Within PBEsol, BaCoOSe (space group Cmcm) (-1.2% biaxial strain in the (001) plane) is found to have a maximum first-shell Se–neighbour separation r_max of 2.371 Å and a strain along the (001) plane normal of 0.369 %.

Within rev-vdW-DF2, SnGeSSe (space group Pm, no. 6) (+2% equibiaxial strain in (001)) is found to have a maximum first-shell Se–neighbour separation r_max of 2.829 Å and a strain along the (001) plane normal of -1.204 %.

CuVSSe (space group Pmm2, no. 25) (+1% equibiaxial strain in (001)) was studied in PBEsol, where its maximum first-shell Se–neighbour separation r_max equals 2.423 Å and its strain along the (001) plane normal equals -1.524 %.

Mg₂Cd₂Te₃Se (space group C2, no. 5) (-0.5% equibiaxial strain in (001)) was studied in PBEsol, where its maximum first-shell Se–neighbour separation r_max equals 2.667 Å and its strain along the (001) plane normal equals 0.596 %.

Ge6Sn2Se7Te (space group Pm) (+3% biaxial strain in the (001) plane) was studied in r2SCAN (remark: doubtful), where its maximum first-shell Se–neighbour separation r_max equals 3.211 Å.

Within PBE+D3(BJ), Sb4Se3SI4 (space group Pm) (+1% uniaxial strain along [100]) is found to have a maximum first-shell Se–neighbour separation r_max of 2.802 Å and an average strain perpendicular to the loading direction of -0.215 %.

Cd₃SeTe₂ (space group Cm, no. 8) (uniaxial strain ∥ [001]: -0.5%) was studied in PBEsol, where its maximum first-shell Se–neighbour separation r_max equals 2.674 Å and its average strain perpendicular to the loading direction equals 0.203 %.

GeSc₂SeTe₃ (space group Imm2, no. 44) (-1.2% equibiaxial strain in (001)) was studied in PBE, where its maximum first-shell Se–neighbour separation r_max equals 2.874 Å and its strain along the (001) plane normal equals 0.738 %.